isolated slab with 8 metal-atom layers built from bulk ferroelectric Pca21 Hf0.5Zr0.5O2 in the (101) orientation, polar axis c, Hf and Zr in alternate planes, with 2 H2O taken up on each face per 37 Å² cell; r2SCAN+rVV10 (remark: not checked against measurements; it may have no barrier to the lower form; only metastable); avg. H2O–cation bond length (H2O bound to 1 cation, positive polar face): 2.32 angstrom; Bader charge averaged over H2O species bonded to 1 cation at the surface with positive bound charge: 0.01 e